1. Ge at the Mo(110)/β-Si$_{3}$N$_{4}$(0001) coincidence interface, substituting for Mo 1.1 Å from the interface plane, one solute atom per 1.05 nm², matched at 15:2 surface cells, rotated by 19.5°, Si3N4 strained by 3.6% and 1.5%: r²SCAN (remark: not checked against measurements; an idealized interface, with no sites tried inside the Si3N4) segregation energy from a substitutional site in bulk Mo (negative if bound) -0.61 eV
2. Pd at the Mo(110)/TaN(0001) coincidence interface with Ta-terminated WC-type TaN, substituting on the most open Mo site, one solute atom per 1.05 nm², matched at 15:14 surface cells, rotated by 0.4°, TaN strained by 1.4% and -0.7%: r²SCAN (remark: not checked against measurements; an idealized interface, with no sites tried inside the TaN) segregation energy from a substitutional site in bulk Mo (negative if bound) -0.49 eV
3. Cr at the Σ13 symmetric tilt grain boundary of bcc Mo with boundary plane (510) and tilt axis [001], substituting for Mo 2.2 Å from the boundary plane, one solute atom per 0.76 nm²: r²SCAN (remark: this method missed its lab check) segregation energy from a substitutional site in bulk Mo (negative if bound) -0.02 eV
4. interfacial Zn in the Mo(110)/N-TiN(111) coincidence interface (N-terminated TiN), substituting on the most compressed Mo site, one solute atom per 0.98 nm², matched at 14:13 surface cells, rotated by 0.8°, TiN strained by 0.2% and -2.7%: r²SCAN (remark: not checked against measurements; an idealized interface, with no sites tried inside the TiN) segregation energy from a substitutional site in bulk Mo (negative if bound) 0.57 eV